DFT results

Within DFT (PBEsol), a neutral interstitial H atom in HfN3Zr2 (I4/mmm) (calculated in a cell of 30 atoms) is found to have a density of states within about 0.4 eV of the Fermi energy of 0.298 states/eV per atom. A neutral O interstitial in TaNbN2 (P-6m2) (36-atom cell) was studied in RPBE, where its density of states within about 0.4 eV of the Fermi energy equals 0.074 states/eV per atom. Fe3InIr4 (Pmmm) was studied in DFT (PBEsol), where its density of states within about 0.4 eV of the Fermi energy equals 0.983 states/eV per atom, its electron spin polarization in an energy window around EF equals -29.98 % and its maximum site-projected spin moment equals 3.065 μ_B. Li3Pt3SnZn (Pmm2) was studied in DFT-LDA, where its density of states within about 0.4 eV of the Fermi energy equals 0.403 states/eV per atom. Within DFT-LDA, a neutral missing Ge atom (site 5 of 5) in Ge5Sn (P3m1) (calculated in a cell of 24 atoms) is found to have a density of states within about 0.4 eV of the Fermi energy of 0.229 states/eV per atom. CTa (Amm2) was studied in SCAN, where its density of states within about 0.4 eV of the Fermi energy equals 0.709 states/eV per atom. Ag3Li3Sn2 (Pmmm) was studied in DFT (PBEsol), where its density of states within about 0.4 eV of the Fermi energy equals 0.312 states/eV per atom. La5Sb3 (P63/mcm) was studied in BLYP, where its density of states within about 0.4 eV of the Fermi energy equals 1.040 states/eV per atom. Within GFN1-xTB (tight binding), a two-dimensional structure of S5SeTi3 is found to have a density of states within about 0.4 eV of the Fermi energy of 0.616 states/eV per atom. Within PBE+D3(BJ), NbW2MoSe8 (Pmm2) is found to have a density of states within about 0.4 eV of the Fermi energy of 0.267 states/eV per atom. Within GFN1-xTB (tight binding), Ta substituting for Nb in NbMoS4 (P-6m2) (1 in 4) is found to have a density of states within about 0.4 eV of the Fermi energy of 0.455 states/eV per atom. A neutral missing vanadium atom in MoS4V (P-6m2) (calculated in a cell of 24 atoms) was studied in DFT-LDA, where its density of states within about 0.4 eV of the Fermi energy equals 0.305 states/eV per atom.